Simulation summary

According to r2SCAN, HfZr₂TiO₈ (space group No. 6) (under biaxial strain of +3% in the (001) plane, other dimensions fixed) has a calculated smallest direct gap of 3.816 eV.
At the PBEsol level, HgMg3S2Te2 (space group P3m1) shows a bulk modulus of 44 GPa.